{"formula": "orthorhombic CdHg₄SSe₄", "sg": "No. 44", "case": "(0 1 0) facet, 4.3 Å film", "xc": "LDA", "EA [eV]": 4.09}
{"formula": "trigonal AgZnGa", "sg": "No. 156", "xc": "GGA-PBEsol", "near-Fermi-level density of states (DOS, window half-width ≈ 0.4 eV) [states/eV per atom]": 0.331}
{"formula": "monoclinic PdAu₄In", "sg": "No. 12", "case": "(1 0 0) facet, 13.0 Å film", "xc": "HSE", "remark": "doubtful: it includes the strain energy of another functional's geometry", "specific surface energy [J m-2]": 0.99}
{"formula": "Ti3Cu2In3", "sg": "P-62m", "xc": "HSE", "near-Fermi-level density of states (DOS, window half-width ≈ 0.4 eV) [states/eV per atom]": 0.406, "spin polarization near E_F [%]": -48.63, "maximum local spin moment [μ_B]": 0.313}
{"formula": "triclinic InAl₃Sb₂As₂", "sg": "No. 1", "xc": "GGA-PBEsol", "electron effective mass [m0]": 0.07}
{"formula": "YRh2Bi2", "sg": "Pmmn", "case": "neutral Bi interstitial, 30-atom cell, from the pure elements", "xc": "PET-MAD-S 1.6 (machine-learned potential)", "defect formation energy [eV]": 2.00}
{"formula": "tetragonal CuAl₃As₂Se₂", "sg": "No. 115", "case": "Sb_As, 1 in 8", "xc": "GW (G0W0 from r²SCAN)", "computed largest eigenvalue gap in the neighborhood of the Fermi level [eV]": 1.444, "computed energy gap between occupied and unoccupied states [eV]": 1.444}
{"formula": "tetragonal Cs₂LiAgCl₄", "sg": "No. 99", "xc": "M11", "optical absorption threshold at 10 per micron [eV]": 10.16, "589 nm reflectivity [%]": 4.044, "n at 589 nm": 1.503, "absorption index k at 589 nm": 0.000, "n at 193 nm": 1.574, "absorption index k at 193 nm": 0.000}